Simulation summary

compound, case, functional, interatomic distance between H and the closest of the boron atoms neighboring it or its unrelaxed position [Å], k_stretch(H–B) for the B closest to H among those adjacent to it or to its initial site [eV/Å²], d(H–B) for the 2nd–3rd closest B neighboring H or its starting site [Å], k_stretch(H–B) for the 2nd–3rd nearest B neighbouring H or its starting site [eV/Å²], interatomic distance between H and the closest of the phosphorus atoms neighboring it or its unrelaxed position [Å], k_stretch(H–P) for the P closest to H among those adjacent to it or to its initial site [eV/Å²]
cubic BP, "H-for-P substitution (H_P), charge state -1, 1 unpaired electron, off-center H", r2SCAN, 1.19, 20.4, 2.55, 0.1, 2.55, 1.3